Calculated properties

DFT (r2SCAN) predicts that intermetallic ScZrAuZn (Pmm2) has an unsigned quadrupole coupling constant (QCC) of Zr of 4.44 MHz and a maximum zirconium nuclear quadrupole resonance (NQR) frequency of 1.24 MHz.
DFT (r2SCAN) predicts that intermetallic Ca2PdAu (P4/mmm) has an unsigned quadrupole coupling constant (QCC) of Pd of 10.8 MHz and a maximum palladium nuclear quadrupole resonance (NQR) frequency of 3.25 MHz.
DFT (r2SCAN) gives CsNiHfS3 (cesium nickel hafnium sulfide) (P-1) an unsigned quadrupole coupling constant (QCC) of Ni of 27.9 MHz, a maximum nickel nuclear quadrupole resonance (NQR) frequency of 14.0 MHz, an electric field gradient (EFG) V_zz at hafnium nuclei of -5.73 ×10²¹ V/m², a Hf quadrupolar asymmetry parameter η_Q of 0.82, an unsigned quadrupole coupling constant (QCC) of Hf of 467 MHz and a maximum hafnium nuclear quadrupole resonance (NQR) frequency of 92.8 MHz.
DFT (r2SCAN) gives RbLiCuF6 (rubidium lithium copper fluoride) (Imma) an unsigned quadrupole coupling constant (QCC) of Li of 0.256 MHz, a maximum lithium nuclear quadrupole resonance (NQR) frequency of 0.128 MHz, an electric field gradient (EFG) V_zz at copper nuclei of -3.37 ×10²¹ V/m², a Cu quadrupolar asymmetry parameter η_Q of 0.18, an unsigned quadrupole coupling constant (QCC) of Cu of 17.9 MHz and a maximum copper nuclear quadrupole resonance (NQR) frequency of 9.02 MHz.
DFT (r2SCAN) predicts that YSiBO5 (P3_1) has an unsigned quadrupole coupling constant (QCC) of B of 0.620 MHz and a maximum boron nuclear quadrupole resonance (NQR) frequency of 0.338 MHz.
r2SCAN+rVV10 gives Cs2MnSnSe4 (Fddd) an unsigned quadrupole coupling constant (QCC) of Mn of 4.96 MHz, a maximum manganese nuclear quadrupole resonance (NQR) frequency of 1.39 MHz, an electric field gradient (EFG) V_zz at tin nuclei of -1.35 ×10²¹ V/m², a Sn quadrupolar asymmetry parameter η_Q of 0.74, an electric field gradient (EFG) V_zz at selenium nuclei of 29.7 ×10²¹ V/m² and a Se quadrupolar asymmetry parameter η_Q of 0.39.
DFT (r2SCAN) predicts that BeGeAs2 (I-42d) has an unsigned quadrupole coupling constant (QCC) of Ge of 1.53 MHz, a maximum germanium nuclear quadrupole resonance (NQR) frequency of 0.255 MHz, an electric field gradient (EFG) V_zz at arsenic nuclei of -21.3 ×10²¹ V/m², an As quadrupolar asymmetry parameter η_Q of 0.62, an unsigned quadrupole coupling constant (QCC) of As of 160 MHz and a maximum arsenic nuclear quadrupole resonance (NQR) frequency of 85.2 MHz.
DFT (r2SCAN) predicts that Hf2TiPt9 (P4/mmm) has an unsigned quadrupole coupling constant (QCC) of Ti of 1.49 MHz and a maximum titanium nuclear quadrupole resonance (NQR) frequency of 0.319 MHz.
r2SCAN+rVV10 predicts that Cs2MgPo2 (Ibam) has an unsigned quadrupole coupling constant (QCC) of Mg of 1.67 MHz, a maximum magnesium nuclear quadrupole resonance (NQR) frequency of 0.479 MHz, an electric field gradient (EFG) V_zz at polonium nuclei of -22.9 ×10²¹ V/m² and a Po quadrupolar asymmetry parameter η_Q of 0.17.
DFT (r2SCAN) gives intermetallic BaMgGaSn2 (I-4m2) an unsigned quadrupole coupling constant (QCC) of Mg of 3.17 MHz, a maximum magnesium nuclear quadrupole resonance (NQR) frequency of 0.950 MHz, an electric field gradient (EFG) V_zz at gallium nuclei of -0.30 ×10²¹ V/m², a Ga quadrupolar asymmetry parameter η_Q of 0.00, an unsigned quadrupole coupling constant (QCC) of Ga of 1.22 MHz and a maximum gallium nuclear quadrupole resonance (NQR) frequency of 0.611 MHz.
DFT (r2SCAN) predicts that CuNbF6 (copper niobium fluoride) (P-31c) has an unsigned quadrupole coupling constant (QCC) of Nb of 2.45 MHz, a maximum niobium nuclear quadrupole resonance (NQR) frequency of 0.408 MHz, an electric field gradient (EFG) V_zz at fluorine nuclei of 5.83 ×10²¹ V/m² and a F quadrupolar asymmetry parameter η_Q of 0.24.
DFT (r2SCAN) gives Sc12Co6Zn (Im-3) an unsigned quadrupole coupling constant (QCC) of Co of 47.1 MHz, a maximum cobalt nuclear quadrupole resonance (NQR) frequency of 9.56 MHz and an electric field gradient (EFG) V_zz at zinc nuclei of 0.00 ×10²¹ V/m².
DFT (r2SCAN) predicts that BaZnF6 (barium zinc fluoride) (R-3m) has an unsigned quadrupole coupling constant (QCC) of Zn of 1.42 MHz, a maximum zinc nuclear quadrupole resonance (NQR) frequency of 0.426 MHz, an electric field gradient (EFG) V_zz at fluorine nuclei of 21.2 ×10²¹ V/m² and a F quadrupolar asymmetry parameter η_Q of 0.18.
DFT (r2SCAN) predicts that TiNbGe (I4/mmm) has an unsigned quadrupole coupling constant (QCC) of Nb of 21.7 MHz, a maximum niobium nuclear quadrupole resonance (NQR) frequency of 3.48 MHz, an electric field gradient (EFG) V_zz at germanium nuclei of -3.65 ×10²¹ V/m², a Ge quadrupolar asymmetry parameter η_Q of 0.00, an unsigned quadrupole coupling constant (QCC) of Ge of 17.3 MHz and a maximum germanium nuclear quadrupole resonance (NQR) frequency of 2.88 MHz.
r2SCAN+rVV10 predicts that LiPuH2Cl8 (P-1) has an unsigned quadrupole coupling constant (QCC) of H of 0.160 MHz and a maximum hydrogen nuclear quadrupole resonance (NQR) frequency of 0.121 MHz.
DFT (r2SCAN) gives CsTaTeO6 (P312) an unsigned quadrupole coupling constant (QCC) of Ta of 825 MHz, a maximum tantalum nuclear quadrupole resonance (NQR) frequency of 177 MHz, an electric field gradient (EFG) V_zz at tellurium nuclei of -0.31 ×10²¹ V/m², a Te quadrupolar asymmetry parameter η_Q of 0.00, an electric field gradient (EFG) V_zz at oxygen nuclei of 9.37 ×10²¹ V/m² and an O quadrupolar asymmetry parameter η_Q of 0.14.
DFT (r2SCAN) predicts that Ru2InSi (ruthenium indium silicide) (P4/mmm) has an unsigned quadrupole coupling constant (QCC) of In of 14.1 MHz, a maximum indium nuclear quadrupole resonance (NQR) frequency of 2.35 MHz, an electric field gradient (EFG) V_zz at silicon nuclei of -0.96 ×10²¹ V/m² and a Si quadrupolar asymmetry parameter η_Q of 0.00.
DFT (r2SCAN) gives HfZrCTe (P-6m2) an unsigned quadrupole coupling constant (QCC) of Zr of 11.7 MHz, a maximum zirconium nuclear quadrupole resonance (NQR) frequency of 3.50 MHz, an electric field gradient (EFG) V_zz at carbon nuclei of 0.14 ×10²¹ V/m² and a C quadrupolar asymmetry parameter η_Q of 0.00.
DFT (r2SCAN) gives intermetallic ScVRu2 (P4/mmm) an unsigned quadrupole coupling constant (QCC) of V of 1.04 MHz, a maximum vanadium nuclear quadrupole resonance (NQR) frequency of 0.223 MHz, an electric field gradient (EFG) V_zz at ruthenium nuclei of 1.86 ×10²¹ V/m², a Ru quadrupolar asymmetry parameter η_Q of 0.00, an unsigned quadrupole coupling constant (QCC) of Ru of 20.7 MHz and a maximum ruthenium nuclear quadrupole resonance (NQR) frequency of 6.22 MHz.
r2SCAN+U predicts that GdCoTeO6 (P-31c) has an unsigned quadrupole coupling constant (QCC) of O of 6.14 MHz and a maximum oxygen nuclear quadrupole resonance (NQR) frequency of 1.66 MHz.
r2SCAN+rVV10 predicts that SrIn2Cl4 (strontium indium chloride) (C2/m) has an unsigned quadrupole coupling constant (QCC) of In of 83.2 MHz and a maximum indium nuclear quadrupole resonance (NQR) frequency of 13.5 MHz.
r2SCAN+rVV10 gives Rb2NaNbTe4 (rubidium sodium niobium telluride) (I-42m) an unsigned quadrupole coupling constant (QCC) of Na of 1.97 MHz, a maximum sodium nuclear quadrupole resonance (NQR) frequency of 0.987 MHz, an electric field gradient (EFG) V_zz at niobium nuclei of -0.91 ×10²¹ V/m², a Nb quadrupolar asymmetry parameter η_Q of 0.00, an unsigned quadrupole coupling constant (QCC) of Nb of 7.05 MHz and a maximum niobium nuclear quadrupole resonance (NQR) frequency of 1.17 MHz.
DFT (r2SCAN) predicts that intermetallic BaNiRhCu (R3m) has an unsigned quadrupole coupling constant (QCC) of Cu of 25.5 MHz and a maximum copper nuclear quadrupole resonance (NQR) frequency of 12.8 MHz.
DFT (r2SCAN) predicts that intermetallic ZrCu4Zn8 (I4/mmm) has an unsigned quadrupole coupling constant (QCC) of Cu of 9.52 MHz and a maximum copper nuclear quadrupole resonance (NQR) frequency of 5.34 MHz.